Within DFT (PBE), the LiPt(11-20) surface [P-6m2, No. 187] (4.1 Å film) (remark: doubtful) is found to have a density of states within about 0.2 eV of the Fermi level of 0.883 states/eV per atom.
A neutral W-on-Mo antisite defect (W_Mo) in WMoSeTe3 [P3m1, No. 156] (24-atom cell) was studied in rev-vdW-DF2, where its mean outward shift of the defect site's first shell of neighbours equals 0.004 Å and its largest shift of a host atom equals 0.004 Å.
The (100) surface of MgSiO3 [C2/m] (5.2 Å film) was studied in DFT (PBE), where its surface energy equals 0.9 J/m2.
the IrSi2(111) surface [Fm-3m, No. 225] (6.6 Å film) was studied in vdW-DF-C09, where its work function equals 5.1 eV.
MgCd2O3 [Cm, No. 8] was studied in HSE06@PBE, where its calculated band gap equals 1.9 eV.
the WTeO6(10-10) surface [R-3, No. 148] (7.3 Å film) was studied in DFT (PBE) (remark: doubtful: it includes the strain energy of another functional's geometry), where its surface energy equals 0.7 J/m2.
A Cd substitutional on Al (Cd_Al) in AlGa3P4 [P-43m, No. 215] (1 in 4) was studied in WC (remark: doubtful: it includes the strain energy of another functional's geometry), where its substitution energy equals 1.9 eV.
Experiment gives PdAl (phase not stated) a formation enthalpy of -0.958 eV/atom. B2 PdAl was studied in DFT (PBE), where its energy of formation equals -0.9 eV/atom.
Within optB88-vdW, the Pt2GeSi(100) surface [Pmn21, No. 31] (7.3 Å film) is found to have a work function of 5.0 eV.
SrHfBi4Sb2 [P-4m2, No. 115] was studied in DFT (PBEsol), where its density of states within about 0.4 eV of the Fermi level equals 0.601 states/eV per atom.
A F substitutional on N (F_N) (next to 4 Ta and 2 W) in TaWN2 [Pmm2, No. 25] (6.25% F) was studied in DFT (PBE), where its density of states within about 0.4 eV of the Fermi level equals 0.396 states/eV per atom.
the alpha-PbO2-type germanium oxide(001) surface (9.7 Å film) was studied in PBE0@PBE, where its electron affinity equals 4.6 eV.
Within DFT (PBEsol), the TaNbAsP(010) surface [Imm2, No. 44] (10.2 Å film) is found to have a surface energy of 2.8 J/m2.
Within optB88-vdW, the chalcopyrite zinc tin diarsenide(110) surface [I-42d, No. 122] (6.2 Å film) is found to have a surface energy of 0.7 J/m2.
Within DFT (PBEsol), a neutral Zn monovacancy (V_Zn) (site 2 of 2) in Hg2Zn2S3Se [P3m1, No. 156] (32-atom cell, from the pure elements) (remark: doubtful) is found to have a defect formation energy of 3.2 eV.
Within r2SCAN meta-GGA, Mg2VBr6 [P-31m, No. 162] is found to have a largest spin moment on one atom of 2.671 μB.
the GaAlSb2(010) surface [Cm, No. 8] (8.4 Å film) was studied in WC, where its work function equals 4.4 eV.
A neutral Pd-on-Ta antisite defect (Pd_Ta) in Ta2PdSe6 [C2/m, No. 12] (27-atom cell, from the pure elements) was studied in PET-MAD-S 1.6 (machine-learned potential) (remark: doubtful: it includes the strain energy of another functional's geometry), where its defect formation energy equals 3.4 eV.
HfZrTiN3 [Imm2, No. 44] was studied in DFT (PBEsol), where its density of states within about 0.2 eV of the Fermi level equals 0.375 states/eV per atom.
Within DFT (PBEsol), a neutral Mg monovacancy (V_Mg) in tetragonal magnesium difluoride (24-atom cell) is found to have a mean outward shift of the defect site's first shell of neighbours of 0.162 Å and a largest shift of a host atom of 0.201 Å.
Within BLYP, the rock-salt scandium monophosphide(001) surface (10.6 Å film) is found to have a work function of 4.1 eV.
Experiment gives In2O3 (R-3c) a formation enthalpy of -925.92 kJ/mol (α, 298 K). Within r2SCAN meta-GGA, corundum-type indium sesquioxide (remark: doubtful: it includes the strain energy of another functional's geometry) is found to have an energy of formation of -1.9 eV/atom.
the AuCd-type MoPt(100) surface (11.2 Å film) was studied in DFT (PBE), where its mean distance to the nearest neighbour equals 2.697 Å, its distance between the film's outermost nuclei equals 8.950 Å and its shortest distance between two atoms equals 2.655 Å.
A neutral S vacancy (next to 3 V) in MoVS4 [P-6m2] (24-atom cell, from the pure elements) was studied in SevenNet-l3i5 (machine-learned potential) (remark: doubtful: it includes the strain energy of another functional's geometry), where its defect formation energy equals 1.7 eV.
the InAl2P3(100) surface [Imm2, No. 44] (7.9 Å film) was studied in r2SCAN meta-GGA, where its surface energy equals 0.9 J/m2.
An isolated sheet of monoclinic indium(II) selenide (2 layers) was studied in PET-OMAD-S+D3(BJ) (machine-learned potential), where its cleavage energy equals 0.9 J/m2.
Measurements on bulk SiC (3C, F-43m) find a band gap of 2.39 eV (298 K). Within DFT (PBEsol), the zinc-blende carborundum(110) surface (10.8 Å film, hydrogen-capped) is found to have a calculated band gap of 1.7 eV.
A neutral Ge monovacancy (V_Ge) (site 8 of 8) in SiGe2 [P3m1, No. 156] (36-atom cell, Ge-rich) was studied in MACE-MPA-0 (machine-learned potential), where its defect formation energy equals 2.0 eV.
Within PW91, a neutral interstitial H atom (H_i) in willemite-II trisilicon tetranitride (28-atom cell, Si-rich) (remark: doubtful: it includes the strain energy of another functional's geometry) is found to have a defect formation energy of 3.3 eV.
SnPbGe2Bi4Te10 [P1, No. 1] was studied in DFT (PBEsol), where its calculated band gap equals 0.2 eV.
Within DFT (PBEsol), a neutral Pb vacancy in PbCdSeTe [R3m] (28-atom cell, from the pure elements) is found to have a defect formation energy of 1.5 eV.
Within DFT (PBEsol), a neutral Si monovacancy (V_Si) (site 4 of 6) in ZrTi3Si8 [Cm, No. 8] (24-atom cell, from the pure elements) is found to have a defect formation energy of 1.7 eV.